When a neutral Cr interstitial in Cr2O3 (R-3c) (40-atom cell) is calculated with PBEsol+U (remark: doubtful: the moment doesn't fit the electron count, so bands are partly filled on this k-mesh), the net spin moment of the cell is 1.68 μB and the largest spin moment on one atom is 3.025 μB.
We ran PBEsol on substitutional Cl on the S site (Cl_S) in a sheet of MoS2 (4.17% Cl doping) (remark: doubtful) and found that its work function is 4.13 eV.
We ran PBE on tetragonal Na2TaNbO6 (P4/m, no. 83) and found that its formation energy is -2.57 eV per atom.
When cubic Y4Pt4SnGe3 (P-43m, no. 215) is calculated with MACE-MPA-0 (machine-learned potential), the formation energy is -0.93 eV per atom.
We ran GFN1-xTB (tight binding) on neutral F at an interstitial site (F_i) in trigonal TiMoS2Se2 (P3m1, no. 156) (periodic cell with 24 atoms) and found that its density of states within about 0.4 eV of the Fermi level is 0.623 states/eV per atom.
We ran LDA on a neutral Ge monovacancy (V_Ge) in a sheet of GeSe (periodic cell with 36 atoms) and found that its work function is 4.87 eV.
When trigonal MgSiAs2 (P3m1, no. 156) is calculated with PBEsol, the elastic Debye temperature is 206.4 K.
When trigonal Mn9Cu3CN2 (P-3m1, no. 164) is calculated with PBE (remark: doubtful: it includes the strain energy of another functional's geometry), the energy of mixing from Mn3CuN and Mn3CuC in the Pm-3m structure is -5.170 meV/atom.